hexagonal Ca2Mg2CuP3 (P63/mmc) | r²SCAN + spin-orbit coupling (remark: The undoped crystal's own electrons and holes change the coefficient by 10 μV/K or more up to 10¹⁹ per cm³ at 900 K, and the second set's often at heavier doping and lower temperature too. Those values hang on the gap, and on giving electrons and holes the same relaxation time. r2SCAN usually makes a gap too narrow. HSE06 gives these bands a gap of 1.15 eV) | a-axis electrical conductivity per relaxation time σ/τ of the undoped material at 600 K 0.011 ×10¹⁸ per Ω m s | a-axis electrical conductivity per relaxation time σ/τ of the undoped material at 900 K 0.21 ×10¹⁸ per Ω m s
hexagonal BaCuP (P63/mmc) | HSE06 + spin-orbit coupling | a-axis electrical conductivity per relaxation time σ/τ of the undoped material at 300 K 2.3 ×10¹⁸ per Ω m s | a-axis electrical conductivity per relaxation time σ/τ of the undoped material at 600 K 6.2 ×10¹⁸ per Ω m s | a-axis electrical conductivity per relaxation time σ/τ of the undoped material at 900 K 11 ×10¹⁸ per Ω m s | ratio of c-axis electrical conductivity to relaxation time at 300 K without doping 0.99 ×10¹⁸ per Ω m s | ratio of c-axis electrical conductivity to relaxation time at 600 K without doping 2.5 ×10¹⁸ per Ω m s | ratio of c-axis electrical conductivity to relaxation time at 900 K without doping 4.3 ×10¹⁸ per Ω m s
trigonal YMgCuP2 (P3m1) | r²SCAN + spin-orbit coupling (remark: The undoped crystal's own electrons and holes change the coefficient by 10 μV/K or more up to 10¹⁹ per cm³ at 600 K and up to 10¹⁹ at 900 K, and the second set's often at heavier doping and lower temperature too. Those values hang on the gap, and on giving electrons and holes the same relaxation time. r2SCAN usually makes a gap too narrow. HSE06 gives these bands a gap of 0.77 eV) | electrical conductivity per relaxation time σ/τ of the undoped material at 300 K 0.0017 ×10¹⁸ per Ω m s | electrical conductivity per relaxation time σ/τ of the undoped material at 600 K 0.20 ×10¹⁸ per Ω m s | electrical conductivity per relaxation time σ/τ of the undoped material at 900 K 1.2 ×10¹⁸ per Ω m s
trigonal Y2CH2 (P-3m1) | HSE06 + spin-orbit coupling | a-axis electrical conductivity per relaxation time σ/τ of the undoped material at 300 K 11 ×10¹⁸ per Ω m s | a-axis electrical conductivity per relaxation time σ/τ of the undoped material at 600 K 13 ×10¹⁸ per Ω m s | a-axis electrical conductivity per relaxation time σ/τ of the undoped material at 900 K 16 ×10¹⁸ per Ω m s | ratio of c-axis electrical conductivity to relaxation time at 300 K without doping 16 ×10¹⁸ per Ω m s | ratio of c-axis electrical conductivity to relaxation time at 600 K without doping 19 ×10¹⁸ per Ω m s | ratio of c-axis electrical conductivity to relaxation time at 900 K without doping 23 ×10¹⁸ per Ω m s
orthorhombic NbO2I (Pnma) | HSE06 + spin-orbit coupling | electrical conductivity per relaxation time σ/τ of the undoped material at 900 K 0.00030 ×10¹⁸ per Ω m s
monoclinic Rb2Te5 (C2/m) | r²SCAN + spin-orbit coupling (remark: The undoped crystal's own electrons and holes change the coefficient by 10 μV/K or more up to 10¹⁸ per cm³ at 600 K and up to 10¹⁹ at 900 K, and the second set's often at heavier doping and lower temperature too. Those values, of which some even have their sign reversed, hang on the gap, and on giving electrons and holes the same relaxation time. r2SCAN usually makes a gap too narrow. HSE06 gives these bands a gap of 0.76 eV) | relaxation-time-normalized conductivity at 300 K (undoped, third-highest principal value) 0.00016 ×10¹⁸ per Ω m s | relaxation-time-normalized conductivity at 600 K (undoped, third-highest principal value) 0.034 ×10¹⁸ per Ω m s | relaxation-time-normalized conductivity at 900 K (undoped, third-highest principal value) 0.25 ×10¹⁸ per Ω m s
CuGe2P3 (Cc) | HSE06 + spin-orbit coupling | σ/τ in the direction of maximum conductivity at zero doping and T = 300 K 1.2e-05 ×10¹⁸ per Ω m s | σ/τ in the direction of maximum conductivity at zero doping and T = 600 K 0.018 ×10¹⁸ per Ω m s | σ/τ in the direction of maximum conductivity at zero doping and T = 900 K 0.27 ×10¹⁸ per Ω m s | second-largest principal value of intrinsic σ/τ at 300 K 3.9e-06 ×10¹⁸ per Ω m s | second-largest principal value of intrinsic σ/τ at 600 K 0.0064 ×10¹⁸ per Ω m s | second-largest principal value of intrinsic σ/τ at 900 K 0.10 ×10¹⁸ per Ω m s
KCuO2 (Cmcm) | r²SCAN + spin-orbit coupling (remark: The undoped crystal's own electrons and holes change the coefficient by 10 μV/K or more up to 10¹⁸ per cm³ at 900 K, and the second set's often at heavier doping and lower temperature too. Those values hang on the gap, and on giving electrons and holes the same relaxation time. r2SCAN usually makes a gap too narrow. HSE06 gives these bands a gap of 2.97 eV) | a-axis electrical conductivity per relaxation time σ/τ of the undoped material at 600 K 1.4e-05 ×10¹⁸ per Ω m s | a-axis electrical conductivity per relaxation time σ/τ of the undoped material at 900 K 0.0011 ×10¹⁸ per Ω m s | undoped electrical conductivity over relaxation time along the b axis at 600 K 2.7e-05 ×10¹⁸ per Ω m s | undoped electrical conductivity over relaxation time along the b axis at 900 K 0.0020 ×10¹⁸ per Ω m s | ratio of c-axis electrical conductivity to relaxation time at 600 K without doping 0.00026 ×10¹⁸ per Ω m s | ratio of c-axis electrical conductivity to relaxation time at 900 K without doping 0.028 ×10¹⁸ per Ω m s
monoclinic Ga3AsTeSe2 (Cm) | r²SCAN + spin-orbit coupling (remark: The undoped crystal's own electrons and holes change the coefficient by 10 μV/K or more up to 10¹⁸ per cm³ at 600 K and up to 10¹⁹ at 900 K, and the second set's often at heavier doping and lower temperature too. Those values, of which some even have their sign reversed, hang on the gap, and on giving electrons and holes the same relaxation time. r2SCAN usually makes a gap too narrow. HSE06 gives these bands a gap of 0.85 eV) | σ/τ in the direction of maximum conductivity at zero doping and T = 300 K 0.00050 ×10¹⁸ per Ω m s | σ/τ in the direction of maximum conductivity at zero doping and T = 600 K 0.082 ×10¹⁸ per Ω m s | σ/τ in the direction of maximum conductivity at zero doping and T = 900 K 0.58 ×10¹⁸ per Ω m s | second-largest principal value of intrinsic σ/τ at 300 K 0.00035 ×10¹⁸ per Ω m s | second-largest principal value of intrinsic σ/τ at 600 K 0.061 ×10¹⁸ per Ω m s | second-largest principal value of intrinsic σ/τ at 900 K 0.43 ×10¹⁸ per Ω m s
SrBiCuOSe2 (P21/m) | r²SCAN + spin-orbit coupling (remark: The undoped crystal's own electrons and holes change the coefficient by 10 μV/K or more up to 10¹⁸ per cm³ at 600 K and up to 10¹⁹ at 900 K, and the second set's often at heavier doping and lower temperature too. Those values, of which some even have their sign reversed, hang on the gap, and on giving electrons and holes the same relaxation time. r2SCAN usually makes a gap too narrow. HSE06 gives these bands a gap of 1.40 eV) | electrical conductivity per relaxation time σ/τ of the undoped material at 600 K 0.0040 ×10¹⁸ per Ω m s | electrical conductivity per relaxation time σ/τ of the undoped material at 900 K 0.090 ×10¹⁸ per Ω m s
tetragonal K5Te3 (I4/m) | r²SCAN + spin-orbit coupling (remark: The undoped crystal's own electrons and holes change the coefficient by 10 μV/K or more up to 10¹⁹ per cm³ at 300 K, up to 10²¹ at 600 K and up to 10²¹ at 900 K, and the second set's often at heavier doping and lower temperature too. Those values, of which some even have their sign reversed, hang on the gap, and on giving electrons and holes the same relaxation time. r2SCAN usually makes a gap too narrow. HSE06 gives these bands a gap of 0.75 eV; The holes are so heavy that they may hop rather than move in bands, which the calculation assumes) | electrical conductivity per relaxation time σ/τ of the undoped material at 300 K 0.060 ×10¹⁸ per Ω m s | electrical conductivity per relaxation time σ/τ of the undoped material at 600 K 2.4 ×10¹⁸ per Ω m s | electrical conductivity per relaxation time σ/τ of the undoped material at 900 K 8.5 ×10¹⁸ per Ω m s
tetragonal KNaMoO2F4 (P4/nmm) | r²SCAN + spin-orbit coupling (remark: The holes are so heavy that they may hop rather than move in bands, which the calculation assumes) | electrical conductivity per relaxation time σ/τ of the undoped material at 900 K 3.5e-05 ×10¹⁸ per Ω m s